Within DFT-r2SCAN, an O atom (bonded to 2 Ga and 1 Zn; 3.27 Å from the defect) at an O vacancy (charge +2; the missing O was bonded to 1 In, 1 Ga and 1 Zn; nearest metals Zn at 1.7 Å, Ga at 2.0 Å, In at 2.3 Å, Ga at 2.6 Å and Ga at 2.8 Å) in amorphous mixed oxide of indium, gallium and zinc in the atomic proportions 1:3:2 (remark: not checked against measurements; a learned potential made the glass; without the cell's charged background, about 0.2 eV higher per unit of positive charge; with the core hole its sign may differ) is found to have an O 1s XPS binding energy shift (initial-state approximation) referenced to the mean of all O sites in the defect-free film of -0.05 eV and an O 1s binding energy shift in the initial-state approximation, relative to the same atom without the defect of 0.15 eV.

An In atom (bonded to 6 O at 2.14 to 2.37 Å) in amorphous mixed oxide of indium, gallium and zinc in the atomic proportions 3:1:1 (defect-free, quenched sample 3) was studied in DFT-r2SCAN (remark: such values missed their lab check, which had only other elements; a learned potential made the glass), where its C_Q (e²qQ/h) of ¹¹⁵In equals -100 MHz and its asymmetry parameter η of the electric field gradient tensor equals 0.71.

Within ωB97M-V//PBE0-D3(BJ), the gas-phase reaction Al(C2H5)F2 → AlHF2 + C2H4 (remark: this method missed its lab check on main-group barriers) is found to have a one-step enthalpy of activation, 298 K of 165.6 kJ mol⁻¹.

N-site Au substitutional in a freestanding hexagonal BN sheet was studied in r2SCAN+rVV10 with spin–orbit coupling (remark: the conduction band edge is a weakly bound state; such values missed their lab check), where its charge-state transition level (2+/+) under the CBM equals 6.67 eV, its charge-state transition level (+/0) under the CBM equals 4.00 eV and its charge-state transition level (0/-) under the CBM equals 0.66 eV.

An In atom (bonded to 6 O; 2.66 Å from the defect) at interstitial H (charge -1; as a hydroxyl; nearest metals Zn at 2.0 Å, In at 2.4 Å, In at 2.7 Å, In at 2.7 Å and In at 3.0 Å) in amorphous In-Zn mixed oxide with a molar In-to-Zn ratio of 1:1 was studied in DFT-r2SCAN (remark: not checked against measurements; a learned potential made the glass; metals trap two of the electrons, and in HSE06 such forms are almost never as stable as charge +1; without the cell's charged background, about 0.2 eV higher per unit of positive charge; with the core hole its sign may differ), where its In 1s XPS binding energy shift (initial-state approximation) referenced to the mean of all In sites in the defect-free film equals -0.14 eV and its In 1s binding energy shift in the initial-state approximation, relative to the same atom without the defect equals 0.12 eV.

The band of the S-H stretch of SH bonded to Hf (one mode per cell) at the reacting site after the step O-HfCl3* + H2S → O-HfCl2(SH)* + HCl (earlier: HfCl4 binds at O-H and loses Cl as HCl) on α-cristobalite SiO2(101) with 4.9 single silanols per nm² (1.6 nm² cell) was studied in r2SCAN+rVV10 (remark: not checked against measurements; the product may have lower forms), where its integrated IR absorption intensity per cell, polarised along the surface normal equals 0.0 km/mol.

H atom transfer from adsorbed (CH<sub>3</sub>)<sub>3</sub>CNH<sub>2</sub> to the Si-terminated Mo<sub>3</sub>Si(110) surface, leaving (CH<sub>3</sub>)<sub>3</sub>CNH* was studied in harmonic transition-state theory on optB88-vdW//rev-vdW-DF2 (remark: the same calculation in rev-vdW-DF2 missed its lab check on barriers), where its log10 of the rate constant of the forward reaction in s⁻¹ at 200 °C equals 1.5, its log10 of the rate constant of the forward reaction in s⁻¹ at 300 °C equals 3.6, its log10 of the rate constant of the forward reaction in s⁻¹ at 400 °C equals 5.1, its log₁₀(k_−1/s⁻¹), reverse step, per site with θ = 1 for each reacting adsorbate, T = 300 °C equals 3.9 and its base-10 logarithm of the reactive sticking coefficient at 300 °C equals -3.2.

the aqueous cleavage of the Si-N bond of Si(OPO(OH)2)(OH)2-NHSiH3 (a cluster model of nitride in phosphoric acid) by water (helped by H3PO4) (3 further explicit waters, etchant at 1 mol/L, associative path) was studied in ωB97M-V/C-PCM//B3LYP-D4 (remark: this method missed its lab check; ωB97M-V's Si-N barriers are far below those from measured etch rates), where its activation free energy at 25 °C (largest rise from the reactants or any earlier minimum) equals 23.6 kJ mol⁻¹ and its log10 of the Eyring rate constant per bond (s⁻¹) at 25 °C and 1 M etchant equals 8.7.

Within r2SCAN with semicore states, a Zn atom (bonded to 5 O at 1.97 to 2.20 Å) (the higher in coupling of 2 such) in amorphous InGaZnO<sub>4</sub> (a-InGaZnO<sub>4</sub>) (defect-free, quenched sample 7) (remark: such values missed their lab check; a learned potential made the glass) is found to have a ⁶⁷Zn NQCC (C_Q) of 25.7 MHz.

the gas-phase reaction Mn(MeCp)(CO)3 → Mn(MeCp)(CO)2 + CO was studied in PBE0-D3(BJ), where its r(Mn-C), leaving ligand, reactant geometry equals 1.777 Å, its sum of Wiberg-Mayer bond orders to the leaving ligand equals 1.00, its k<sub>rel</sub> (relaxed force constant) of the bond undergoing dissociation equals 333 N/m, its sum of Bader atomic charges over the leaving ligand in the reactant equals -0.24 e and its ΔE<sub>elec</sub> for dissociation into unrelaxed fragments equals 252 kJ mol⁻¹.

Within PBE0-D3(BJ)//ωB97X-D3(BJ), gaseous PtS (name: platinum monosulfide) (remark: the singlet is spin-contaminated, so the true gap is probably about twice this) is found to have a ΔE(triplet → singlet) excluding zero-point energy of 0.24 eV.

Within HSE06 on r2SCAN geometries, an In atom (bonded to 5 O at 1.98 to 2.29 Å) in amorphous mixed oxide of indium, gallium and zinc in the atomic proportions 2:2:1 (defect-free, quenched sample 7) (remark: such values missed their lab check, which had only other elements; a learned potential made the glass) is found to have a C_Q (e²qQ/h) of ¹¹⁵In of -243 MHz.

A Ga atom (neighbours O at 1.82, 1.83 and 1.85 Å; H at 1.61 Å; nearest metal Ga at 3.18 Å; 1.61 Å from the defect) at an O vacancy holding one H (charge 0; as H on metal; the missing O was bonded to 3 Ga; nearest metals Ga at 1.8 Å, In at 2.0 Å, Ga at 2.7 Å, Ga at 3.3 Å and Ga at 3.4 Å) in amorphous In-Ga mixed oxide with a molar In-to-Ga ratio of 1:1 was studied in LAK on r2SCAN geometries (remark: a learned potential made the glass; this form is never the stable one in HSE06), where its s-orbital spin population in the atom's PAW sphere equals 0.002 electrons, its p-orbital spin population in the atom's PAW sphere equals 0.004 electrons and its on-site d spin population (PAW sphere) equals 0.001 electrons.

Within DFT-PBEsol, the B–Sn complex (B<sub>Ge</sub>–Sn<sub>Ge</sub>) in diamond-cubic germanium (at the measured lattice, charge -1, C3v symmetry, local vibrational mode: the highest of 2, 2-fold degenerate) is found to have an ω<sub>harm</sub> (64-site cell, 1 k-point) of 571 cm^-1.

The removal of one surface atom as SiBr(g) on initially bare Si0.5Ge0.5(100), with buckled dimers (p(2×2)), after adsorbing 4.9 Br per nm² (1.23 nm² cell) was studied in RPBE//r2SCAN+rVV10 (remark: not checked against measurements; an upper bound; one random arrangement of the alloy), where its ΔE<sub>rem</sub> (minimum over sites found, any ligands supplied by the surface) equals 3.56 eV.

Within harmonic transition-state theory on rev-vdW-DF2, dissociation of adsorbed cyclo[C(CHC)CHCCHCHCH] into cyclo[C(CHC)CCCHCHCH]* and H* on Ru(10-11) (remark: this method missed its lab check on barriers) is found to have a log10 of the rate constant of the forward reaction in s⁻¹ at 200 °C of 7.6, a log10 of the rate constant of the forward reaction in s⁻¹ at 300 °C of 8.6, a log10 of the rate constant of the forward reaction in s⁻¹ at 400 °C of 9.3 and a log₁₀(k_−1/s⁻¹), reverse step, per site with θ = 1 for each reacting adsorbate, T = 300 °C of 5.9.